Computed values

Within PBEsol, Al$_2$Si$_2$Sr (P$\bar{3}$m1) (uniaxial strain ε = +1% along [0001]) is found to have an atomic volume of 22.3 A^3/atom.
Mg2Cd3Co3O8 (Pm) was studied in LDA (remark: not the ground state), where its theoretical bandgap energy equals 0.00 eV.